Computed values

According to r²SCAN, the recoil ejection of InF from the surface of fluorinated bixbyite In2O3(111) (3.4 bridging F nm⁻²) (outward normal kick, whole InF moiety with shared ligands, anchored by 3 In-O, 2 In-F and 2 F-In bonds, In 1.50 Å below the highest atom, 1.78 nm² cell, 0 K) has a mean Bader charge of the F bonded to it (before the kick) of -0.78 e, a mean Bader charge of the In bonded to it (before the kick) of 1.96 e and a mean Bader charge of the O bonded to it (before the kick) of -1.27 e.
At the r²SCAN level, the recoil ejection of ZnF from the surface of amorphous InGaZnO4 with 2 F substituted for each O at 7.7 per nm², from the bare surface (kick along the outward normal to the group ZnF as a whole with ligands that it shared with its neighbours, which has 1 Zn-O, 3 Zn-F and 1 F-Ga bonds to the surface and whose Zn lies 1.01 Å below the highest atom, 1.16 nm² cell at 0 K) (remark: a learned potential made the glass) shows a mean Bader charge of the F bonded to it (before the kick) of -0.74 e, a mean Bader charge of the Ga bonded to it (before the kick) of 2.02 e and a mean Bader charge of the O bonded to it (before the kick) of -1.25 e.